DFT results

According to HSE06 hybrid DFT, Pb substituting for Y (site 2 of 4) in Ba3Y4O9 [R3] (1 in 8) (remark: doubtful) has a total spin magnetic moment of the cell of 1 Bohr magnetons.
At the DFT (PBEsol) level, neutral interstitial O in Al1 As1 In5 N5 [P1] (24-atom simulation cell) shows a N(E) within ~0.4 eV of EF of 0.067 states/eV per atom.
At the r2SCAN meta-GGA level, the (100) surface of Y4N3 [I4/mmm] (12.2 Å film) shows a work function of 2.08 eV.
At the rVV10 level, Br3 I3 Mg2 Mn1 [P1] shows a theoretical band gap of 1.45 eV.
At the r2SCAN meta-GGA level, Cl1 Lu1 O3 Se1 (010) [Pnma] (thickness t = 10.2 Å) shows an ionization energy of 7.57 eV.
At the PET-MAD-S 1.6 (machine-learned potential) level, N4 Nb1 Ta2 Zr1 (110) [P4mm] (thickness t = 8.8 Å) shows a surface energy γ of 1.05 J/m^2.
According to BEEF-vdW, a neutral In vacancy defect in Ba9 In4 [P-1] (26-atom host supercell, In-rich regime) (remark: doubtful: it includes the strain energy of another functional's geometry) has a defect formation energy of 1.26 eV.
According to HSE06 hybrid DFT, Rh2 Sn1 Y1 (100) [I4/mmm] (thickness t = 6.7 Å) (remark: doubtful: it includes the strain energy of another functional's geometry) has a surface energy γ of 1.32 J/m^2.
At the HSE06 hybrid DFT level, an Ag-for-Cd substitution in Cd1 Mg2 O4 Zn1 [I-42m] (1 in every 8 substituted) shows a theoretical largest energy gap near the Fermi level of 1.667 eV, a total spin magnetic moment of the cell of 1 Bohr magnetons and a maximum site-projected spin moment of 0.347 Bohr magnetons.
According to r2SCAN+SOC, the (100) surface of GaB2As2Sb [Imm2] (7.1 Å film) has an electron affinity of 4.38 eV.
According to DFT (PBEsol), Ge1 Hf2 Ni1 Si1 (010) [C2/m] (thickness t = 7.7 Å) has a surface energy γ of 2.46 J/m^2.
At the r2SCAN meta-GGA level, Ba2 F2 Fe1 O2 [I4/mmm] shows a magnetic moment per atom of 0.54 μB/atom.
At the r2SCAN meta-GGA level, the (110) surface of Ge2SnTe4 [C2/m] (11.6 Å film) shows a mean nearest-neighbour distance of 2.745 angstrom, a z_max − z_min of the slab's atomic positions of 11.11 angstrom and a minimum nearest-neighbour distance of 2.611 angstrom.
According to HSE06 hybrid DFT, Mo2 Zn1 (10-10) [P-3m1] (thickness t = 11.5 Å) has a work function of 3.80 eV.
At the optB88-vdW level, a Br-for-Se substitution (site 3 of 3) in Sc5 Se5 Te1 [P-1] (1 in every 15 substituted) (remark: doubtful: it includes the strain energy of another functional's geometry) shows a substitution energy E_sub of 0.46 eV.
According to optB88-vdW, a Zr-for-Sc substitution (4-fold site) in Sb1 Sc5 Si2 [Fmmm] (1 in every 20 substituted) (remark: doubtful: it includes the strain energy of another functional's geometry) has a substitution energy E_sub of 0.11 eV.